Simulation summary

GFN1-xTB (tight binding) predicts that SbB3N4 (Imm2, orthorhombic) has a lowest optical phonon at the zone centre (negative if imaginary) of -130.6 cm⁻¹. AM05 predicts that 15R-SiC (R3m) (+1% biaxial strain in the (0001) plane, other dimensions held) has an electron effective mass of 0.34 electron masses. When unstrained SiC (15R, R3m) is measured, the electron mass is 1 m_e.